* LaCu2F6 (C2/m), (010) surface, 8.1 Å film: HISS largest local magnetic moment (spin contribution) 0.839 μ_B
* SrB2MnO6 (R-3): r²SCAN+rVV10 largest local magnetic moment (spin contribution) 2.670 μ_B
* Cs2CrHg2Br4 (I4/mmm): TASK largest local magnetic moment (spin contribution) 3.914 μ_B
* copper(II) molybdate-III: TASK (remark: not the ground state) largest local magnetic moment (spin contribution) 0.662 μ_B
* Ca5MnSe6 (C2/m): r²SCAN+rVV10 largest local magnetic moment (spin contribution) 4.635 μ_B
* kotoite-type Co3B2O6: SOGGA11 (remark: not the ground state) largest local magnetic moment (spin contribution) 2.653 μ_B
* Ge2OF4 (Cc), neutral vacant F site (Va_F) (site 4 of 4), cell size N_atoms = 28: r²SCAN+rVV10 (remark: doubtful: the result may have an error that comes from the set-up or the analysis) largest local magnetic moment (spin contribution) 0.065 μ_B
* Np2Pd2In (P4/mbm), Cd atom occupying an In lattice site (Cd_In), 1 of 6 replaced: rVV10 (remark: not the ground state) largest local magnetic moment (spin contribution) 3.416 μ_B